Computed values

[r2SCAN+U shifted to the HSE06 gap] chromic sulphate (P2₁/c): energy at which direct absorption first reaches 1 per micrometre = 4.79 eV, calculated absorption onset energy minus bandgap = 0.04 eV, energy at which direct absorption first reaches 10 per micrometre = 4.94 eV, direct absorption coefficient at 589 nm = 0.00 per μm, ideal solar conversion efficiency of a 0.5 micron thick PV cell without phonon-assisted absorption = 0.0 %